DFT results

- FeI2Cl2 in Cmmm: r2SCAN+U+rVV10 density of states at the Fermi energy including spin-orbit interaction 0.13 per eV per atom
- La2Pd3PtSb4 in No. 115: DFT-r2SCAN density of states at the Fermi energy including spin-orbit interaction 0.36 per eV per atom
- NiCu4Sn in Pmmn: DFT-r2SCAN density of states at the Fermi energy including spin-orbit interaction 0.43 per eV per atom
- Ca2Rh2Sn in No. 15: DFT-r2SCAN density of states at the Fermi energy including spin-orbit interaction 0.41 per eV per atom